Calculated properties

Compound & Symmetry & Case & Theory & Remark & ΔE_f [eV atom⁻¹] \\
\hline
Pd₂AuTe₆ & No. 162 & - & LDA & - & -0.30 \\
KBiHf₂O₆ & No. 38 & - & r2SCAN & - & -2.98 \\
Cu4MnSi2S7 & C2 & - & MACE-MPA-0 (machine-learned potential) & - & -0.50 \\
CoNi₃SiGe & No. 187 & - & RPA@r2SCAN & - & -0.24 \\
CdHgZn₂Te₄ & No. 38 & Cm order with 46% unlike pairs & HSE06 & - & -0.51 \\
Na₂ZnBr₄ & No. 65 & - & PBEsol & - & -1.36 \\
Zr₃SSe₂Te₃ & No. 156 & - & r2SCAN+rVV10 & - & -1.35 \\
Pb₂CdSn₂S₅ & No. 160 & - & r2SCAN+rVV10 & doubtful: it includes the strain energy of another functional's geometry & -0.62 \\
Hf₂CoAl₄ & No. 8 & - & MS-PBEl & doubtful: it includes the strain energy of another functional's geometry & -0.27 \\
Re2SnS6 & P3m1 & - & r2SCAN+D3(BJ) & - & -0.31 \\
PtSeS & No. 6 & Pm order with 46% unlike pairs & rev-vdW-DF2 & - & -0.41 \\
C₂HgN₂Se₂ & No. 12 & - & rev-vdW-DF2 & - & 0.40 \\
Ti₂PdAuGa₄ & No. 38 & - & r2SCAN & - & -0.42 \\
PtCuO2 & R-3m & - & RPA@r2SCAN & - & -0.46 \\
Cs₂SnH₅F & No. 107 & - & LDA & - & -0.66 \\
TaNbMn & No. 74 & spins ferromagnetic & r2SCAN & doubtful: it includes the strain energy of another functional's geometry & 0.09 \\
Ag₈Cu & No. 164 & - & LAK & doubtful: it includes the strain energy of another functional's geometry & 0.10 \\
Ag₄Ga & No. 121 & - & BEEF-vdW & - & 0.11 \\
InAl₂N₂As & No. 156 & - & PET-OMAD-S (machine-learned potential) & - & -0.37 \\
Cs₂Mg₂Zn₆As₃P₃ & No. 5 & C2 order with 73% unlike pairs & HSE06 & - & -0.49 \\
HfMoSeTe₃ & No. 187 & - & HSE06 & doubtful: it includes the strain energy of another functional's geometry & -0.67 \\
HgBe₃S₃Te & No. 160 & - & LDA & doubtful: it includes the strain energy of another functional's geometry & -0.75 \\
NbW₃C₄ & No. 42 & - & HSE06 & - & -0.20 \\
PtCu₅Al₄ & No. 156 & - & MACE-MPA-0 (machine-learned potential) & - & -0.07 \\